r2SCAN meta-GGA run on an extra Ti atom in amorphous Ru72B28, relaxed from the largest voids, mean over sites (remark: not checked against measurements; a learned potential made the glass; other atoms move most in some hops) finished: solution energy at the easiest hop's saddle against bulk Ti = 0.60 eV
RPBE on r²SCAN geometries run on Pt interstitial in a-TaN, relaxation started from the biggest holes in the network, averaged over sites (remark: the same calculation in r2SCAN missed its lab check; a learned potential made the glass; other atoms move most in some hops; an estimate, as the glass settled further at some sites; single hops understate the barrier to diffusion) finished: solution energy at the easiest hop's saddle against bulk Pt = 2.52 eV
RPBE on r²SCAN geometries run on Bi interstitial in a-Ru₅₀Ta₅₀, relaxation started from the biggest holes in the network, averaged over sites (remark: not checked against measurements; a learned potential made the glass; some hops don't start from their lowest state) finished: solution energy at the easiest hop's saddle against bulk Bi = 3.34 eV
r2SCAN meta-GGA run on an extra Sn atom in amorphous Ta2N, relaxed from the largest voids, mean over sites (remark: this method missed its lab check; a learned potential made the glass; an estimate, as the glass settled further at some sites; single hops understate the barrier to diffusion) finished: solution energy at the easiest hop's saddle against bulk Sn = 3.38 eV
PBEsol on r²SCAN geometries run on an extra La atom in amorphous W39Si23N38, relaxed from the largest voids, mean over sites (remark: the same calculation in r2SCAN missed its lab check; a learned potential made the glass; the glass settled further at some sites; some hops end in hardly any well; an estimate, as the glass settled further at some sites; single hops understate the barrier to diffusion) finished: solution energy at the easiest hop's saddle against bulk La = 1.20 eV
RPBE on r²SCAN geometries run on Li interstitial in a-TiN, relaxation started from the biggest holes in the network, averaged over sites (remark: the same calculation in r2SCAN missed its lab check; a learned potential made the glass; other atoms move most in some hops; the glass settled further at some sites; some hops end in hardly any well; an estimate, as the glass settled further at some sites; single hops understate the barrier to diffusion) finished: solution energy at the easiest hop's saddle against bulk Li = 0.66 eV
r2SCAN meta-GGA run on Pd interstitial in a-Ti₄₂Si₈N₅₀, relaxation started from the biggest holes in the network, averaged over sites (remark: this method missed its lab check; a learned potential made the glass; an estimate, as the glass settled further at some sites; the glass settled further at some sites; single hops understate the barrier to diffusion) finished: solution energy at the easiest hop's saddle against bulk Pd = 1.43 eV
RPBE on r²SCAN geometries run on Ge interstitial in a-Ti₄₂Si₈N₅₀, relaxation started from the biggest holes in the network, averaged over sites (remark: the same calculation in r2SCAN missed its lab check; a learned potential made the glass; an estimate, as the glass settled further at some sites; the glass settled further at some sites; other atoms move most in some hops; single hops understate the barrier to diffusion) finished: solution energy at the easiest hop's saddle against bulk Ge = 2.51 eV
r2SCAN meta-GGA run on Pt interstitial in a-Pd₈₀Si₂₀, relaxation started from the biggest holes in the network, averaged over sites (remark: not checked against measurements; a learned potential made the glass; some hops end in hardly any well) finished: solution energy at the easiest hop's saddle against bulk Pt = 1.31 eV
RPBE on r²SCAN geometries run on Ge interstitial in a-TiB₂, relaxation started from the biggest holes in the network, averaged over sites (remark: the same calculation in r2SCAN missed its lab check; a learned potential made the glass; other atoms move most in some hops; the glass settled further at some sites; an estimate, as the glass settled further at some sites; some hops end in hardly any well; some hops don't start from their lowest state; single hops understate the barrier to diffusion) finished: solution energy at the easiest hop's saddle against bulk Ge = 2.82 eV
PBEsol on r²SCAN geometries run on an extra Ga atom in amorphous TaN, relaxed from the largest voids, mean over sites (remark: the same calculation in r2SCAN missed its lab check; a learned potential made the glass; the glass settled further at some sites; an estimate, as the glass settled further at some sites; single hops understate the barrier to diffusion) finished: solution energy at the easiest hop's saddle against bulk Ga = 2.72 eV
PBEsol on r²SCAN geometries run on an extra P atom in amorphous Ti37Al27C36, relaxed from the largest voids, mean over sites (remark: the same calculation in r2SCAN missed its lab check; a learned potential made the glass; an estimate, as the glass settled further at some sites; single hops understate the barrier to diffusion) finished: solution energy at the easiest hop's saddle against bulk P = 0.45 eV